{"formula": "TiZrSb", "sg": "I4mm, tetragonal", "xc": "MACE-MPA-0 (machine-learned potential)", "incompressibility [GPa]": 122}
{"formula": "In2AlGaS4", "sg": "P1, triclinic", "xc": "PET-OMat-S (machine-learned potential)", "incompressibility [GPa]": 12}
{"formula": "Nb2IrCu", "sg": "P4/mmm, tetragonal", "xc": "GGA-PBEsol", "incompressibility [GPa]": 215}
{"formula": "Bi2P2Te4I3Br", "sg": "Cm", "xc": "PET-OMat-S+D3(BJ) (machine-learned potential)", "incompressibility [GPa]": 19}
{"formula": "FrCsAgAlCl6", "sg": "F-43m, cubic", "xc": "PET-MAD-S 1.6 (machine-learned potential)", "incompressibility [GPa]": 31}
{"formula": "NbVP", "sg": "P-62m, hexagonal", "xc": "MACE-MPA-0 (machine-learned potential)", "incompressibility [GPa]": 254}
{"formula": "K2CdThTe2S2", "sg": "P2/m, monoclinic", "xc": "GGA-PBEsol", "incompressibility [GPa]": 30}
{"formula": "Nb2AuC", "sg": "R3m, rhombohedral", "xc": "PET-OMAD-S (machine-learned potential)", "incompressibility [GPa]": 188}
{"formula": "LiAgTa2Se6", "sg": "R3", "xc": "GGA-PBEsol", "incompressibility [GPa]": 61}
{"formula": "Ta4Nb3", "sg": "P6/mmm, hexagonal", "xc": "HSE", "incompressibility [GPa]": 195}
{"formula": "Sr2Zn3Al", "sg": "Cm", "xc": "PET-MAD-S 1.6 (machine-learned potential)", "incompressibility [GPa]": 39}
{"formula": "Y3GaAl2N6", "sg": "P3m1", "xc": "MACE-MPA-0 (machine-learned potential)", "incompressibility [GPa]": 121}
{"formula": "CaPbCdO2ICl", "sg": "Cm, monoclinic", "xc": "GGA-PBEsol", "incompressibility [GPa]": 36}
{"formula": "Ca2Rh3Ni", "sg": "R-3m, rhombohedral", "xc": "HSE", "incompressibility [GPa]": 125}
{"formula": "Nb3VW2", "sg": "P3m1, trigonal", "xc": "HSE", "incompressibility [GPa]": 226}
{"formula": "Sc4NiPt3Sb4", "sg": "P-43m", "xc": "PET-OMAD-S (machine-learned potential)", "incompressibility [GPa]": 115}
{"formula": "SrLaRu2Sn2", "sg": "P4mm, tetragonal", "xc": "GGA-PBEsol", "incompressibility [GPa]": 62}
{"formula": "Ta3Sb2", "sg": "R-3m, rhombohedral", "xc": "GGA-PBEsol", "incompressibility [GPa]": 142}
{"formula": "CdBe2S3", "sg": "I-4m2, tetragonal", "xc": "LDA", "incompressibility [GPa]": 89}
{"formula": "magnesium germanium nitride", "sg": "R-3m, rhombohedral", "xc": "PET-OMAD-S (machine-learned potential)", "incompressibility [GPa]": 193}
{"formula": "CaYPd4Ga2", "sg": "P-6m2", "xc": "MACE-MPA-0 (machine-learned potential)", "incompressibility [GPa]": 72}
{"formula": "Sn4Te4SeS", "sg": "P2/m, monoclinic", "xc": "LDA", "incompressibility [GPa]": 43}
{"formula": "K2SnNbO6", "sg": "Fm-3m, cubic", "xc": "MACE-MPA-0 (machine-learned potential)", "incompressibility [GPa]": 122}
{"formula": "Ca3At2I4", "sg": "P-1, triclinic", "xc": "rVV10", "incompressibility [GPa]": 16}
{"formula": "ZrTaNb2N4", "sg": "Pmm2, orthorhombic", "xc": "GGA-PBEsol", "incompressibility [GPa]": 325}
{"formula": "B5P2AsBiSb", "sg": "P1, triclinic", "xc": "PET-OMat-S (machine-learned potential)", "incompressibility [GPa]": 119}
{"formula": "Nb2Mo4CuPt", "sg": "Pmmm, orthorhombic", "xc": "GGA-PBEsol", "incompressibility [GPa]": 247}
{"formula": "Zr8TaW", "sg": "P-1, triclinic", "xc": "r²SCAN", "incompressibility [GPa]": 98}
{"formula": "Zr6In3C2As", "sg": "Cm, monoclinic", "xc": "GGA-PBEsol", "incompressibility [GPa]": 111}
{"formula": "Mg2Zn2S3Te", "sg": "P3m1, trigonal", "xc": "PET-OMAD-S (machine-learned potential)", "incompressibility [GPa]": 56}
{"formula": "SrMnF6", "sg": "R-3m", "xc": "PET-OMat-S (machine-learned potential)", "incompressibility [GPa]": 54}
{"formula": "Sc3Co6Cd2In", "sg": "C2/m, monoclinic", "xc": "PET-OMat-S (machine-learned potential)", "incompressibility [GPa]": 118}